DFT results

According to rev-vdW-DF2, the CH₃C adlayer on the Si-terminated HfSi(210) surface (b < c < a) (1.07 nm² cell) has a work function for an areal density of 5.6 adsorbates per nm² of 3.56 eV, an average QTAIM (Bader) charge per adsorbate at 5.6 nm⁻² of -1.51 e, a work function for an areal density of 6.5 adsorbates per nm² of 3.71 eV, an average QTAIM (Bader) charge per adsorbate at 6.5 nm⁻² of -1.48 e, a work function for an areal density of 7.5 adsorbates per nm² of 3.57 eV and an average QTAIM (Bader) charge per adsorbate at 7.5 nm⁻² of -1.48 e.
According to r2SCAN+rVV10, a pseudomorphic Ir overlayer on Rh(100) (1 monolayer) has a Φ of 5.75 eV, a shortest interfacial bond length to substrate Rh of 2.63 Å, a Bader charge q per atom, first atomic layer of -0.09 e, a size of the outermost atomic layer's Hirshfeld spin moment, per atom of 0.00 Bohr magnetons and a top-layer d-band center, εd − EF of -2.10 eV.
According to rev-vdW-DF2, Al-terminated RuAl(100) with an adlayer of CO (1.07 nm² cell) has a work function for an areal density of 0.9 adsorbates per nm² of 3.60 eV, an average QTAIM (Bader) charge per adsorbate at 0.9 nm⁻² of -0.51 e, a work function for an areal density of 5.6 adsorbates per nm² of 4.40 eV, an average QTAIM (Bader) charge per adsorbate at 5.6 nm⁻² of -0.47 e, a work function for an areal density of 7.4 adsorbates per nm² of 4.67 eV and an average QTAIM (Bader) charge per adsorbate at 7.4 nm⁻² of -0.47 e.
At the RPBE on rescaled r2SCAN geometries level, a freestanding 0.45-nm-thick (110)-oriented thin film of titanium mononitride (space group Fm-3m, cubic) (3 atomic layers) (remark: this method missed its lab check on elements' work functions) shows a work function Φ of 3.02 eV.